Calculated properties

clean W(110), reaction HfCp(NMe2)3 → C11H22HfN3* + H* (by C-H scission; HfCp(NMe2)3 = (cyclopentadienyl)tris(dimethylamido)hafnium) at a full inhibitor layer of N,N-dimethylaniline (bound by PhNMe2 → C8H10N* + ½ H2; 2.0 per nm²), at a gas pressure of 10 Pa, in a 1.48 nm² simulation cell by transition-state theory on r²SCAN+rVV10 (remark: not checked against measurements; with estimated vibrations) => Arrhenius activation energy of the reaction from the adsorbed state (250 °C) 1.53 eV, log10 of the prefactor of the reaction from the adsorbed state in s⁻¹ (250 °C) 8.2, log10 of the rate constant of the reaction from the adsorbed state in s⁻¹ (250 °C) -6.5, log10 of the reaction probability per collision (250 °C) -17.7
a-SiO2 (4.1 OH/nm²), reaction [C2H3O2]* + MoOF4 → F* + [C2H3O2]MoOF3 at a full inhibitor layer of acetic acid (bound by AcOH + OH* → C2H3O2* + H2O; 3.4 per nm²), at a gas pressure of 10 Pa, in a 1.45 nm² simulation cell by transition-state theory on r²SCAN+rVV10 (remark: not checked against measurements; from a constrained structure, not a true saddle; one patch of a glass that a learned potential made; the slab has a lower form; with estimated vibrations) => Arrhenius activation energy of the reaction from the adsorbed state (400 °C) 0.67 eV, log10 of the prefactor of the reaction from the adsorbed state in s⁻¹ (400 °C) 13.2, log10 of the rate constant of the reaction from the adsorbed state in s⁻¹ (400 °C) 8.3, log10 of the reverse rate constant in s⁻¹ (400 °C) 7.3, log10 of the reaction probability per collision (400 °C) -1.3
a-Si3N4 slab terminated by NH2 (4.3 nm⁻²) and NH (4.3 nm⁻²), reaction N-H* + SiH3(NSi2H6) → N-SiH2(NSi2H6)* + H2, at a gas pressure of 10 Pa, in a 1.16 nm² simulation cell by transition-state theory on ωB97M-V//r²SCAN+rVV10 (remark: r2SCAN+rVV10 missed its lab check on sticking probabilities; a lower path may exist; an unconfirmed saddle; its edge-sharing tetrahedra may be unusually reactive; one patch of a glass that a learned potential made; the slab has a lower form; with estimated vibrations) => Arrhenius activation energy of the reaction from the adsorbed state (250 °C) 1.16 eV, log10 of the rate constant of the reaction from the adsorbed state in s⁻¹ (250 °C) 0.9, log10 of the reverse rate constant in s⁻¹ (250 °C) -4.8, log10 of the reaction probability per collision (250 °C) -10.1